First-principles data

ωB97M-V//ωB97X-D3(BJ) predicts that the gas-phase dissociative ionization e⁻ + SeH(vinyl) → Se(vinyl) + H⁺ + 2 e⁻ (remark: not checked against measurements) has a thermochemical threshold at 0 K of 16.50 eV.
PBE0-D3(BJ)//ωB97X-D3(BJ) predicts that the gas-phase dissociative ionization e⁻ + ZnCl(OtBu) → ZnCl + OtBu⁺ (rearranged) + 2 e⁻ (remark: not checked against measurements) has a thermochemical threshold at 0 K of 9.35 eV.